When Zn3MnS4 (I-42m) is calculated with r²SCAN+rVV10, the G is 29 GPa and the E is 77 GPa.
When Sr4V2O9 (P-3c1, No. 165) is calculated with r²SCAN, the D_calc is 4.66 g/cc, the decomposition energy ΔEd (compound minus competing phases) is 233 meV per atom and the E_coh per atom is 5.68 eV per atom.
When SrAuO2 (C2/m) is calculated with PBE0, of the electrons alone, at long wavelengths, the optical birefringence is 0.369 and the refractive index is 2.229.
We ran r²SCAN+rVV10 on AuIn3O6 (P-1, No. 2) and found that its cell volume per atom is 12.2 Å³/atom.
We ran derived from AMSET without the carriers' screening of phonons (r²SCAN's bands fitted to HSE06's, with spin-orbit coupling), and from the phonons' Boltzmann equation (r²SCAN) on wolframite InTaO4 (P2/c) and found that its dimensionless figure of merit at 600 K, optimized over hole concentration, with the phonon thermal conductivity scaled from 300 K is 0.042.
We ran a fit to the RPA's screening (on r²SCAN's bands) on Er2Si4CN6 (P21/c) and found that its screening wavenumber is 1.40 Å⁻¹.
We ran Boltzmann equation in r²SCAN+U on LiNi3O4 (C2/m, No. 12) and found that its r2SCAN+U average phonon linewidth-to-frequency ratio at 300 K is 2.0 %.
When Zr3NiO (Cmcm, No. 63) is calculated with r²SCAN, the net spin moment is 0.00 μB/atom.
We ran r²SCAN on Zr3Hg (Pm-3n, No. 223) and found that its formation energy is -0.22 eV per atom.
We ran r²SCAN+rVV10 on Ta3W2Mo4 (P-3m1, No. 164) and found that its formation energy is -0.14 eV per atom.
We ran r²SCAN on CaGa2Sb2O7 (R32, No. 155) and found that its D_calc is 4.67 g/cc, its decomposition energy ΔEd (compound minus competing phases) is 56 meV per atom and its E_coh per atom is 4.72 eV per atom.
When CaMgBi2 (P4/nmm) is calculated with r²SCAN+rVV10, the D_calc is 6.81 g/cc, the decomposition energy ΔEd (compound minus competing phases) is 33 meV per atom, the E_coh per atom is 2.92 eV per atom and the Fermi-level density of states is 0.24 per eV per atom.
When spinel MgRh2O4 (331) is calculated with r²SCAN, the surface energy is 2.05 J/m².
When PtInGe (F-43m, No. 216) is calculated with r²SCAN, the net spin moment is 0.00 μB/atom.
As measured, Sr3Al2As4 (monoclinic, C2/c) has a density of 4.259 g/cm³ (200 K, from X-ray cell). We ran HSEsol on Sr3Al2As4 (Pnma, No. 62) and found that its calculated smallest valence-to-conduction band separation at the same k-point is 1.92 eV, its calculated band gap in the presence of spin-orbit coupling is 1.84 eV, its D_calc is 4.41 g/cc and its decomposition energy ΔEd (compound minus competing phases) is 16 meV per atom.
We ran r²SCANh, of the electrons alone, at long wavelengths on Ca2SnO4 (Pbam, No. 55) and found that its optical birefringence is 0.056 and its refractive index is 1.874.